Calculations on AgGa2ZrO6 [No. 7] with r2SCAN yield an atomic volume of 11 Å^3/atom. Calculations on W3Co2Al [No. 3] with r2SCAN yield an atomic volume of 14 Å^3/atom.